Simulation summary

Al2InAs3 (Cmc21), under uniaxial strain of -1.5% in the [001] direction / hybrid DFT (HSE06) / computed smallest direct gap: 1.952 eV / strain energy Es: 2.280 meV atom⁻¹ / uniaxial stress σ (positive in tension): -1.981 GPa
Ba2MgSb2 (P-3m1) / HSE06+SOC (remark: doubtful: the k-points may have missed a band edge, or a crossing of bands) / computed smallest direct gap: 0.239 eV
Sr2CdO2I2 (C2/m) / r2SCAN+rVV10 / computed smallest direct gap: 3.782 eV
cadmium aluminate (Imma), with the lattice vectors of CdFe2O4 / HSE03 / computed smallest direct gap: 2.990 eV / VRH shear modulus G: 71.12 GPa / Hill Young's modulus EH: 179.1 GPa / Poisson's ratio from the Hill-averaged bulk and shear moduli: 0.259 / polycrystalline longitudinal elastic wave velocity vl: 6.829 km/s / transverse elastic wave velocity in the polycrystal: 3.895 km/s
MgInF5 (Immm) / v2-sregTM / computed smallest direct gap: 4.523 eV
ilmenite-type calcium stannate, under biaxial strain of -1.5% in the (0001) plane / GLLB-SC / computed smallest direct gap: 6.401 eV
barium zinc tungstate (Fm-3m) / DFT (PBEsol) / computed smallest direct gap: 3.109 eV
BaPbHf2O6 (Pmm2), +4.5% shear strain between [001] and [010] / DFT (r2SCAN) / computed smallest direct gap: 4.250 eV
Ir4As4Te3Se (R3) / B3PW91 / computed smallest direct gap: 2.509 eV
CsRbLa2O4 (P-6m2), under uniaxial strain of -3% in the [1-100] direction / DFT (LDA) / computed smallest direct gap: 2.931 eV
SrLiP (P63/mmc) / DFT (PBEsol) / computed smallest direct gap: 1.366 eV
Sn3CdS4 (P-43m) / hybrid DFT (HSE06) / computed smallest direct gap: 1.186 eV / median energy of optical excitations: 4.588 eV
C18H12N4 (P-1), under 0.5 GPa pressure / r2SCAN+rVV10 / computed smallest direct gap: 1.559 eV
BaCaAl4Se4Te4 (C222) / evGW0@r2SCAN / computed smallest direct gap: 3.950 eV / median energy of optical excitations: 6.686 eV
In2Al6AsPSb6 (Cm), under biaxial strain of -4.5% in the (001) plane / hybrid DFT (HSE06) / computed smallest direct gap: 0.468 eV / strain energy Es: 48.07 meV atom⁻¹ / mean biaxial stress (tension positive): -6.339 GPa
Ca2ScNbO6 (Fm-3m) / QSGW / computed smallest direct gap: 5.653 eV